Calculated properties

r2SCAN+D4 gives monoclinic SbB3O6 (space group C2) a valence-band-edge weight projected onto antimony s orbitals of 23 %.